First-principles data

At the HSE06 hybrid DFT level, Al on Zn's site next to a vacancy of Zn in InGaZnO4 [P2/m] (with its cations ordered, net spin 1 μB at charge 0 and 0 μB at charge -1) (remark: one charge is never the lowest (negative U); the carrier changes its orbital on the way; such barriers missed their lab check, and real ones can be far lower) shows an electron capture barrier E<sub>b</sub> (classical, CCD, initial charge state q = 0) of 0.11 eV, an electron capture barrier from Marcus theory (initial charge state 0) of 0.25 eV and a Marcus barrier for valence-band hole capture by the -1 charge state of 0.02 eV.
At the rev-vdW-DF2 level, an ordered monolayer of the phosphonic acid C8H19O3P (R-PO(OH)2 → RPO3* + H2, R = octyl) on bare RuAl(110) surface (3.99 molecules per square nanometre, with 1 in the computational cell) (remark: this kind of calculation missed its lab check; r2SCAN+rVV10's magnetism here may be an artefact; such tilts were far too large) shows an inclination of the molecular tails to the surface normal of 45 degrees.
According to HSE06 hybrid DFT, Ir at an interstitial site (Ir<sub>i</sub>) in sapphire (aluminum oxide) (charge 0, spin 1/2, about C1 symmetry, nucleus: O with 3 Al at 1.81 to 1.98 Å and 1 Ir at 2.05 Å, 2.05 Å from the atom with the most spin) (remark: this charge is never the stable one) has a N<sub>p</sub>↑ − N<sub>p</sub>↓ in the atom's PAW sphere of 0.038 electrons.
At the r2SCAN meta-GGA level, F at an interstitial site (F<sub>i</sub>) in hexagonal molybdenum phosphide (MoP) [P-6m2] (most favorable position, F surrounded by 3 Mo and 6 P atoms) shows a net Bader charge of fluorine of -0.76 e and a QTAIM atomic basin volume of F of 7.5 Å^3.